Simulation summary

Within MACE-MPA-0 (machine-learned potential), GeSi₂ (I4̄m2) is found to have a shear modulus (VRH average) of 44.72 GPa, a Hill Young's modulus E_H of 112.7 GPa, a c11 of 147.5 GPa, a c12 of 29.35 GPa, a c13 of 58.03 GPa and a c33 of 118.7 GPa.